Calculations on one extra Zr atom in ZrSi (Cmcm, orthorhombic) (having replaced one Si by kick-out, that Si pushed off its site) with PBEsol + dilute-defect thermodynamics (remark: not checked against measurements; may not be converged with the cell's size) yield an effective defect formation energy in the stoichiometric compound at low temperature of 8.09 eV. Calculations on a Si vacancy with added 2 H near the interface of nitrided SiO2 on 4H-SiC(11-20) (2.2 Å from interface 1, 4H-SiC side) with HISS (remark: one site in one model; one charge is only metastable; the passivant doesn't stay bonded at the defect; the defect moves or rebonds away from this site; includes a wider rearrangement of the stack; its rebonding leaves an atom further out short of a bond; its depth differs with its charge; the same calculation in HSE06 missed its lab check) yield a (+4/+2) charge transition level above the VBM of 4H-SiC of -0.08 eV and a (+3/+2) charge transition level above the VBM of 4H-SiC of -0.92 eV. Calculations on the ligand transfer F* + AlCl(CH3)2 → Cl* + AlF(CH3)2, which hands Cl to a top Ga atom (originally bonded to 5 F) on (01-12) GaF3 at the fivefold site (surface unit cell of 2.01 nm²) with HSE06-D3(BJ)//r2SCAN+rVV10 (remark: not checked against measurements) yield a ΔE_min of the bound states found relative to the separated reactants of -2.93 eV. With r2SCAN+rVV10, we obtain for the band of the symmetric B-Cl stretch of Cl bonded to B (mixed with the Si-B stretch of B bonded to two Cl and Si; the higher in wavenumber of 2 such; one mode per cell) at the reacting site after the step Si-H* + BCl3 → Si-BCl2* + HCl on H–Si(100)(2×1) with one Si–H bond per dimer atom (1.2 nm² supercell) (remark: the product may have lower forms) a mean bond distance of the stretching bonds of 1.750 angstrom, a Cartesian spring constant between the bonded atoms along the internuclear axis of 17.0 eV/Å² and a contribution of the assigned motion to the band of 46 %. With DD-PBE0 on HSE06 geometries, we obtain for Nb on Hf's site next to S on O's site in monoclinic HfO2 (P21/c) (charge 0, spin 1/2, on the O site with 3 Hf at a mean 2.08 Å, about C1 symmetry, nucleus: S with 1 Nb at 2.31 Å and 2 Hf at 2.38 to 2.53 Å, part of the defect, 2.31 Å from the atom with the most spin) an atomic spin population (Voronoi partitioning) of 0.027 electrons. With r2SCAN, we obtain for a Ga atom (neighbours O at 1.83, 1.85, 1.85 and 1.92 Å; nearest metal Zn at 2.71 Å; 7.12 Å from the defect) at an O vacancy holding one H (charge 0; as H on metal; the missing O was bonded to 2 Ga and 1 Zn; nearest metals Ga at 1.9 Å, Ga at 2.0 Å, Zn at 3.4 Å, Ga at 3.7 Å and Ga at 3.7 Å) in non-crystalline Ga-Zn oxide of metal composition Ga:Zn = 1:1 (remark: a learned potential made the glass; this form is never the stable one in HSE06) a s-projected atomic spin population (PAW sphere) of 0.002 electrons, a p-orbital spin population in the atom's PAW sphere of 0.002 electrons and a d contribution to the atomic spin moment inside the PAW sphere of 0.001 electrons. With RPBE on rescaled r2SCAN geometries, we obtain for a freestanding 0.62-nm-thick (110)-oriented thin film of CoSi (P213, cubic) (N = 12 layers, Si-terminated both sides, cleaved 0.58 Å above the next mixed Co/Si layer, F coverage 3.7 atoms/nm² (ordered, top face only), T = 300 K, current ∥ [1-10]) (remark: not checked against measurements; functionals differ widely on its moments) a width-normalized ballistic conductance of 2.14 G₀/nm, a specific ballistic conductance G_b/A of 0.264 ×10¹⁵ S/m², a bulk-normalized ballistic conductance per area of 3.49, a relative conductivity σ/σ_bulk (constant-τ approximation, same τ for both) of 3.85, a majority-spin ballistic conductance fraction G_maj/(G_maj + G_min) of 74 % and a ballistic conductance relative to the clean film along the same crystal direction of 0.773. With transition-state theory with Eckart tunneling on r2SCAN-D4//ωB97X-D3(BJ), we obtain for the ligand redistribution Mo(CH3)2F4(g) + Al(CH3)3(g) → Mo(CH3)3F3(g) + Al(CH3)2F(g) (remark: not checked against measurements; a lower saddle may exist; overstated, as the saddle lies below the reactants; the pair may be trapped as a complex) a log10 of the bimolecular rate constant in cm³/(molecule·s) at 100 °C (high-pressure limit) of -11.8, a log10 of the bimolecular rate constant in cm³/(molecule·s) at 200 °C (high-pressure limit) of -12.7, a log10 of the bimolecular rate constant in cm³/(molecule·s) at 300 °C (high-pressure limit) of -13.2 and a log10 of the bimolecular rate constant in cm³/(molecule·s) at 400 °C (high-pressure limit) of -13.6.